compound; symmetry; system; method; remark; result
monoclinic (P21/c) ZrO2 with Ge on 6.25% of the cation sites and Ti on 6.25% of the cation sites; -; stress-free, one quasi-random Zr28Ge2Ti2O64 cell; r²SCAN+rVV10; -; "ECN of O 3.2; mean bond length around O 2.103 Å"
TaN; P6̄m2; (101̄0) cleavage through a layer of substitutional Mo on Ta sites, WC-type structure, 2.95 Mo per nm² or 1 per 4 primitive cells of the plane, neutral cell, cut between atomic planes 1.70 Å apart, with N outermost on one side and Ta on the other, with Mo on the relaxed surface after cleaving, on the side cut with Ta outermost; DFT (r2SCAN); r2SCAN probably overstates the clean faces' magnetism; "Bader charge on Mo 0.97 e; minimum Mo-N distance 2.124 Å; Mo height above the topmost host atom -0.51 Å"
gaseous BMe3(NHMe2); -; name: (dimethylamine)trimethylboron; binary-encounter-Bethe (BEB) theory on Hartree-Fock orbitals with an ωB97M-V threshold; not checked against measurements; "Maxwellian electron-impact ionization rate coefficient at Te = 2 eV 4.6e-16 m³/s; Maxwellian electron-impact ionization rate coefficient at Te = 3 eV 3.7e-15 m³/s; Maxwellian electron-impact ionization rate coefficient at Te = 5 eV 2.4e-14 m³/s; Maxwellian electron-impact ionization rate coefficient at Te = 10 eV 1.3e-13 m³/s"
α-quartz SiO2(10-10) with 7.6 vicinal silanols per nm²; -; "reaction O-H* + Si2Cl6 → O-Si(SiCl3)Cl2* + HCl (first ligand exchange; SiCl3 = trichlorosilyl), 1.31 nm² cell"; transition-state theory on HSE06-D3(BJ)//r²SCAN+rVV10; r2SCAN+rVV10 missed its lab check on barriers; "log10 of the number of barrier crossings per second per free site from the gas at 1 Torr and 100 °C -1.5; log10 of the number of barrier crossings per second per free site from the gas at 1 Torr and 200 °C -1.4; log10 of the number of barrier crossings per second per free site from the gas at 1 Torr and 300 °C -1.2; log10 of the number of barrier crossings per second per free site from the gas at 1 Torr and 400 °C -1.1; base-10 logarithm of the forward reaction rate constant (s⁻¹) from the adsorbed complex at 100 °C 3.1; base-10 logarithm of the forward reaction rate constant (s⁻¹) from the adsorbed complex at 200 °C 4.9"
non-crystalline In-Ga oxide of metal composition In:Ga = 1:5; -; "Ga atom (bonded to 4 O; 2.91 Å from the defect) at interstitial H (charge -1; as a hydroxyl; nearest metals Ga at 2.4 Å, In at 2.6 Å, Ga at 2.6 Å, Ga at 2.9 Å and In at 3.2 Å)"; DFT (r2SCAN); "not checked against measurements; a learned potential made the glass; metals trap two of the electrons, and in HSE06 such forms are almost never as stable as charge +1; includes a lasting rearrangement of the glass; without the cell's charged background, about 0.2 eV higher per unit of positive charge; with the core hole its sign may differ"; "Ga 1s binding energy shift in the initial-state approximation, relative to the Ga mean in the pristine film 0.04 eV; Ga 1s binding energy shift in the initial-state approximation, relative to the same atom without the defect 0.54 eV"
bare Pt(111) surface; -; "reaction Et* → CH2=CH2* + H* (ligand's decomposition on a metal; following C2H6 → Et* + H), 1.07 nm² cell"; r²SCAN+rVV10; its electronic state is in doubt; "transition-state interatomic distance of the C–H bond broken in the reaction 1.53 Å; νi(TS), lower bound 837 cm-1"
beta-Ga2O3; C2/m; C on O's site next to C on O's site, charge +1, at a 3-fold site of O, Ci symmetry; RPBE at r²SCAN's lattice; -; C-C bond distance at the defect site 1.312 Å
ZrN(100) + 9.5 H/nm² (adsorbed on the bare surface); -; 0.84 nm² cell; RPBE//r²SCAN+rVV10; -; "Φ 4.49 eV; work function change relative to the unmodified surface 2.37 eV"
added nitrogen atom in amorphous Ti₃₇Al₂₇C₃₆; -; mean over cells; DFT (r2SCAN); "not checked against measurements; the glass itself settled at a site, which makes this unsure; a cell of the glass isn't fully settled; a most stable site has a host atom moved to another place, and a lower one may have been missed; a learned potential made the glass"; ΔE_ZPE for the solution energy at the most stable site from N₂(g) 0.01 eV
indium interstitial in amorphous CaMgSi₂O₆; -; Fermi level at mid-gap; DFT (r2SCAN); "not checked against measurements; a learned potential made the glass"; stable charge state q 1 e
Cl-Si(100) surface (2×1, 1 Cl on each dimer atom); -; etch step (*Si)2(*SiCl)SiCl + CF3(g) → (*Si)(*SiCl)SiCl(CF3) + *Si• (CF3• breaking the Si-Si back bond), 1.18 nm² cell; HSE06-D3(BJ)//r²SCAN+rVV10 with a ωB97M-V cluster correction; "r2SCAN+rVV10 missed its lab check on barriers; a higher saddle may lie on the way; a lower path may exist; semilocal DFT tends to lower or remove radicals' barriers"; "intrinsic activation barrier (referenced to the adsorbed reactants) 1.06 eV; transition state energy ETS referenced to the free reactants 0.95 eV; backward barrier 0.98 eV; effective barrier (largest energy rise from an earlier to a later state along the pathway) 1.06 eV"
hydroxylated monoclinic HfO2(-111), with 2.3 terminal OH and 2.3 bridging OH per nm²; -; "surface O atom (bonded to 3 Hf, and to Zr of the adsorbate; 1.4 Å below the adsorbate-free surface's top heavy atom) beside the adsorbed product of the step O-H* + O-Zr(C5H5)(NMe2)2* → (O)2Zr(C5H5)(NMe2)* + HNMe2 (earlier: ZrCp(NMe2)3 binds at O-H and loses NMe2 as HNMe2), coverage 0.76 per nm²"; HSE06 ΔSCF on r²SCAN+rVV10 geometries; "its lab check passed, but had no case like this; the product may have lower forms"; "O 1s core ionization energy (relative to the vacuum level of the surface with no adsorbate, calibrated using one experimental peak) 534.79 eV; O 1s CLS relative to the substrate component -0.41 eV"